{"compound": "Mo2W2SeTe7", "space_group": "Pm, monoclinic", "system": "-1.5% [010] uniaxial strain, lateral dimensions fixed", "method": "HSE06@PBE", "computed smallest direct gap [eV]": 1.268}
{"compound": "MoSSe", "space_group": "P-6m2", "system": "-2.25% biaxial strain in the (0001) plane, other dimensions held", "method": "PBE+D3(BJ)", "hole mass (harmonic mean over directions) [m_e]": 0.907, "energy relative to the unstrained cell [meV/atom]": 16.32, "mean in-plane stress, positive in tension [GPa]": -6.325}